Computed values

Compound & Space group & Method & Calculated electronic band gap [eV] \\
\hline
orthorhombic K$_2$O$_2$ & Immm, #71 & r2SCAN & 2.69 \\